- PbRuTeO6 (space group P312), at 10 GPa: DFT-PBEsol (remark: without LO-TO splitting) highest phonon wavenumber at q = 0 (without LO–TO splitting) 660 cm⁻¹
- InScK2O4 (space group P2/m): r²SCAN+D3(BJ) (remark: without LO-TO splitting) highest phonon wavenumber at q = 0 (without LO–TO splitting) 530 cm⁻¹
- RhPtB2 (space group I-4m2): PET-MAD-S 1.6 (machine-learned potential) (remark: without LO-TO splitting) highest phonon wavenumber at q = 0 (without LO–TO splitting) 831 cm⁻¹
- AgCuIn4 (space group P4/mmm): DFT-HSE06 (remark: without LO-TO splitting) highest phonon wavenumber at q = 0 (without LO–TO splitting) 160 cm⁻¹
- Ca2BiBr (space group R-3m), +2% uniaxial strain along [0001], other dimensions held: DFT-r2SCAN (remark: without LO-TO splitting) highest phonon wavenumber at q = 0 (without LO–TO splitting) 199 cm⁻¹
- V2HfSrO8 (space group C2/m), +0.75% uniaxial deformation along [001]: DFT-PBEsol (remark: without LO-TO splitting) highest phonon wavenumber at q = 0 (without LO–TO splitting) 960 cm⁻¹
- Ag2CdGeSe2Te2 (space group C2): DFT-r2SCAN (remark: without LO-TO splitting) highest phonon wavenumber at q = 0 (without LO–TO splitting) 254 cm⁻¹
- MoV2TaO6 (space group R3): DFT-r2SCAN (remark: doubtful; without LO-TO splitting) highest phonon wavenumber at q = 0 (without LO–TO splitting) 688 cm⁻¹